DFT results

Crystal	Space group	System	Theory	Remark	Core-level Na 1s binding-energy shift (relative to interstitial Na at charge +1) [eV]
diamond cubic Si	Fd-3m	Zn on Si's site next to interstitial Na, charge -1, atom: Na with 1 Zn at 2.46 Å and 9 Si at 2.54 to 2.81 Å, part of the defect	PBEsol ΔSCF on r²SCAN geometries	such values missed their lab check, which had only other elements; one k-point can split like atoms by about 0.3 eV	-1.02